Q: What does r2SCAN give for BiSc6Sb3As2 [#12]?
A: The electrons per atom (filled shells, Sb 5s) is 1.6, the band centre from the Fermi level (filled shells, Sb 5s) is -9.33 eV, the electrons per atom (filled shells, Sb 5p) is 4.0, the band centre from the Fermi level (filled shells, Sb 5p) is -2.46 eV, the electrons per atom (filled shells, As 4s) is 1.6 and the band centre from the Fermi level (filled shells, As 4s) is -10.93 eV.

Q: What does r2SCAN give for Ag9Ge2O8(NO3) [P1]?
A: The elastic constant (C44) is 13.2 GPa, the elastic constant (C55) is 11.3 GPa, the elastic constant (C66) is 21.6 GPa, the elastic constant (C14) is 8.6 GPa, the elastic constant (C15) is 0.8 GPa and the elastic constant (C16) is -8.5 GPa.

Q: What does r2SCAN give for Co12Hf2B7 [#174]?
A: The states at the Fermi level per eV per atom of its element (Hf 5d) is 0.26, the states at the Fermi level per eV per atom of its element (Co 3d) is 0.60 and the states at the Fermi level per eV per atom of its element (B 2p) is 0.12.

Q: What does r2SCAN+U shifted to the HSE06 gap give for MoAcO3 [#74]?
A: The onset of direct absorption at 1 per μm is 3.30 eV, the computed onset above band gap is 0.43 eV, the onset of direct absorption at 10 per μm is 3.56 eV, the direct absorption at 589 nm is 0.00 per μm and the efficiency of an ideal solar cell 0.5 μm thick by direct absorption is 2.0 %.

Task: estimate the r2SCAN result for Y2NiIr [P21/m].
Answer: nearest neighbours (Ni–Ir) 2.53 Å and nearest neighbours (Y–Ir) 2.88 Å

Task: estimate the r2SCAN result for Ti4AlCO2 [P63/mmc].
Answer: elastic constant (C11) 351 GPa, elastic constant (C12) 113 GPa, elastic constant (C13) 118 GPa, elastic constant (C33) 337 GPa and elastic constant (C44) 135 GPa

Q: What does r2SCAN give for CaH4C4O6 [#20]?
A: The bulk over shear modulus is 2.32, the longitudinal sound speed is 6.12 km/s, the transverse sound speed is 3.20 km/s, the mean sound speed is 3.58 km/s, the Debye temperature is 511 K and the minimum lattice thermal conductivity is 1.6 W/(m K).

Q: What does r2SCAN+U give for MoTiNiO6 [#102]?
A: The mean electron effective mass is 2.20 electron masses.

Q: What does r2SCAN give for ZnPtSr [#62]?
A: The mean Bader charge (Sr) is 1.35 e, the mean Bader charge (Pt) is -1.48 e and the mean Bader charge (Zn) is 0.12 e.

Q: What does r2SCAN give for VAuSe2 [#194]?
A: The mean electron effective mass is 1.00 electron masses.

Task: estimate the r2SCAN+rVV10 result for Li2CsTeCl [#107].
Answer: electrons per atom (filled shells, Cl 3p) 5.8 and band centre from the valence band top (filled shells, Cl 3p) -3.79 eV

Task: estimate the r2SCAN result for Mn2WTa3 [#123].
Answer: states at the Fermi level per eV per atom of its element (Ta 5d) 0.28, states at the Fermi level per eV per atom of its element (W 5d) 1.36 and states at the Fermi level per eV per atom of its element (Mn 3d) 0.69

Q: What does r2SCAN give for InLa2Si2 [#127]?
A: The quadrupole coupling size (In) is 182 MHz, the highest NQR line (In) is 30.3 MHz, the field gradient Vzz (Si) is -3.68 ×10²¹ V/m² and the field gradient's asymmetry (Si) is 0.32.

Task: estimate the r2SCAN result for CoTbSi [#62].
Answer: mean Bader charge (Tb) 1.41 e, mean Bader charge (Co) -0.64 e and mean Bader charge (Si) -0.77 e

Q: What does r2SCAN+rVV10 shifted to the HSE06 gap give for CH5ClNO3PZn [#14]?
A: The refractive index at 589 nm (nearly perpendicular to the bc plane) is 1.64, the refractive index at 589 nm (at 6° from c) is 1.65 and the refractive index at 589 nm (along b) is 1.65.

Q: What does HSE06 give for PbIrCl6 [P-1]?
A: The sizes of the largest moments within atomic spheres (Ir) is 0.58 μB.

Q: What does r2SCAN give for Ga2RhMgBa [#123]?
A: The net magnetic moment is 0.10 μB per atom.

Q: What does r2SCAN give for LiK2SbBr6 [#148]?
A: The r2SCAN gap without the coupling is 2.97 eV.

Q: What does r2SCAN give for W2InCuO8 [#15]?
A: The hydrostatic bulk modulus is 132 GPa.

Q: What does r2SCAN give for AgCu2Mg8 [#12]?
A: The colour CIELAB (L*) is 93, the colour CIELAB (a*) is -1, the colour CIELAB (b*) is 0.00 and the colour CIELAB (C*) is 1.

Task: estimate the r2SCAN result for MgInGa6 [Pmm2].
Answer: interband ε2 (3 eV) 12 and interband ε2 (5 eV) 2.1

Q: What does r2SCAN give for W5Nb6Ta [#71]?
A: The colour CIELAB (L*) is 79, the colour CIELAB (a*) is 1, the colour CIELAB (b*) is 1 and the colour CIELAB (C*) is 1.

Task: estimate the r2SCAN result for ordered YPt2In0.5Ga1.5 [#115].
Answer: volume 18.9 Å³ per atom

Q: What does r2SCAN give for Al8Ga2Cr [#12]?
A: The field gradient Vzz (Cr) is -1.03 ×10²¹ V/m², the field gradient's asymmetry (Cr) is 0.08, the quadrupole coupling size (Cr) is 3.72 MHz, the highest NQR line (Cr) is 1.86 MHz, the field gradient Vzz (Ga) is -1.48 ×10²¹ V/m² and the field gradient's asymmetry (Ga) is 0.17.

Task: estimate the r2SCAN result for Hf7Ba2O16 [#148].
Answer: mean electron effective mass 1.60 electron masses

Q: What does r2SCAN give for PuRbP2S7 [#14]?
A: The electron mass (normal to the ab plane) is 40 m_e.

Task: estimate the r2SCAN result for half-Heusler RhHfSb.
Answer: distance to the next valence band 0.00 eV

Q: What does r2SCAN+rVV10 shifted to the HSE06 gap give for SnCs2Br4Cl2 [#12]?
A: The refractive index at long wavelengths is 1.85, the electronic permittivity is 3.43, the refractive index at 589 nm is 1.91, the birefringence at long wavelengths is 0.071, the birefringence at 589 nm is 0.096 and the Abbe number is 18.

Q: What does r2SCAN give for Sc2Ni2In [P4/mbm]?
A: The absorption of a small sphere in water (400 to 700 nm) is 17 μm²/μm³ and the absorption of a small sphere in water (700 to 1350 nm) is 4.9 μm²/μm³.

Q: What does r2SCAN+rVV10 give for Ba2NiIrSi2 [P-4m2]?
A: The mean Bader basin volume (Ba) is 38.8 Å³, the mean Bader basin volume (Ni) is 13.8 Å³, the mean Bader basin volume (Ir) is 24.5 Å³ and the mean Bader basin volume (Si) is 22.2 Å³.

Task: estimate the r2SCAN+rVV10 result for Bi3Nd5 [#193].
Answer: field gradient Vzz (Bi) 15.4 ×10²¹ V/m², field gradient's asymmetry (Bi) 0.61, quadrupole coupling size (Bi) 157 MHz and highest NQR line (Bi) 25.3 MHz

Task: estimate the HSE06 result for Rb3FeP2O8 [#12].
Answer: computed least direct gap 3.44 eV